Calculated properties

| compound | space group | method | Eg used (HSE06+SOC) [eV] |
|---|---|---|---|
| orthorhombic germanium diselenide (GeSe2) | Fdd2, No. 43 | r2SCAN's bands fitted to HSE06's (with spin-orbit coupling) | 2.42 |